{"formula": "ZnCo2O4", "sg": "I41/amd", "case": "Cd substituting for Co, 1 in 8", "xc": "PBEsol", "net spin moment of the cell [μB]": 1.001, "largest spin moment on one atom [μB]": 0.209}
{"formula": "triclinic MnCs3O3", "sg": "P1, No. 1", "case": "barium atom occupying a cesium lattice site (Ba_Cs) (5-fold site), 1 in 12", "xc": "PBEsol", "remark": "doubtful: the moment doesn't fit the electron count, so bands are partly filled on this k-mesh", "net spin moment of the cell [μB]": 0.890, "largest spin moment on one atom [μB]": 2.977}